Calculated properties

* InMo3Se3 [P63/m]: r2SCAN meta-GGA (remark: without LO-TO splitting) ω_max(Γ) 295 cm^-1